Si2H6* → SiH3SiH2* + H* on Rh(111) precovered with 4.0 Cl/nm² (1.01 nm² surface supercell) was studied in harmonic transition-state theory on optB88-vdW//rev-vdW-DF2 (remark: the same calculation in rev-vdW-DF2 missed its lab check on clean surfaces' barriers; a bond is so stretched that an adsorbate may be little more than its pieces; an adsorbed state may be short-lived; the saddle is mainly another motion than the bond's breaking), where its 300 °C reverse rate constant per site at unit coverages, log10(k/s⁻¹) equals -10.9.

a 5-atom Ru cluster on W(110) (unreacted with the surface) was studied in PBEsol (remark: the same calculation in r2SCAN+rVV10 missed its lab check), where its energy of the heaped or upright form less the flat-lying form equals 2.46 eV.